## α-cristobalite SiO2(101) with 4.9 single Si-OH groups per nm², reaction O-W(NtBu)2(NMe2)* + OH → O-W(NtBu)2(OH)* + NMe2 (ligand's substitution by a radical; following O-H* + W(NtBu)2(NMe2)2 → O-W(NtBu)2(NMe2)* + HNMe2; the grafted W is bonded to one O of the surface), slab model with a 1.63 nm² lateral cell
rev-vdW-DF2//r2SCAN+rVV10 results
remark: not checked against measurements; the surface has already gained unpaired spins
adsorption energy before reaction (negative if bound): -1.87 eV